Computed values

Crystal	System	Theory	Remark	Result
(101) face of alpha-cristobalite SiO$_{2}$ carrying 4.9 hydroxyls per square nanometre as single silanols	C atom (in C4H12NSi; bonded to 3 H and Si; one of 2 alike) of the adsorbed product of the step O-H* + SiMe2(NMe2)2 → O-SiMe2(NMe2)* + HNMe2, surface concentration Γ = 0.61 nm⁻²	PBEsol ΔSCF on r2SCAN+rVV10 geometries	its lab check passed, but had no case like this; the product may have lower forms	carbon 1s ionisation energy referred to the adsorbate-free surface's vacuum level after calibration against a single measured line 290.09 eV
InGaZnO$_{4}$ in the amorphous state	O atom (bonded to 2 In and 1 Ga; 3.87 Å from the defect) at interstitial H (charge +1; as a hydroxyl; nearest metals Ga at 2.5 Å, Ga at 2.6 Å, In at 2.6 Å, Ga at 2.9 Å and Zn at 3.1 Å)	HSE06 on r2SCAN geometries	such values missed their lab check; a learned potential made the glass	oxygen-17 quadrupolar coupling C_Q 6.12 MHz
free-standing HfO$_{2}$ slab (parent phase: tetragonal P42/nmc, orientation: (101), cation layers: 5)	(a, b, c) = (3.6, 3.6, 5.2) Å for indexing, 2:1 F-for-O exchange on both faces, 1 O replaced per face per 45 Å² cell	r2SCAN+rVV10	not checked against measurements	energy of the parent bulk crystal relative to the bulk monoclinic (P21/c) phase 127.8 meV per cation
Ru(0001) with its terrace covered by 1.0 Cl per nm²	etch step *RuO2 + *Cl → RuO2Cl(g) (the Ru is an adatom, and takes Cl from the terrace), periodic surface cell, 1.01 nm² in area	r2SCAN+rVV10	a structure isn't fully relaxed	interatomic Ru-Cl distance in the activated complex (bond made by the reaction) 2.86 angstrom; Ru-Cl distance at the transition state, a bond that the reaction breaks, shorter of two 2.84 angstrom; Ru-Cl interatomic distance at the saddle point, longer of two bonds the reaction breaks 3.62 angstrom; lower bound for the TS imaginary mode (magnitude) 105 cm^-1